Compound & Symmetry & Functional & Theoretical electronic band gap E$_{g}$ with SOC included [eV] \\
\hline
Pd$_{6}$VTa & #123 & r²SCAN & 0.00 \\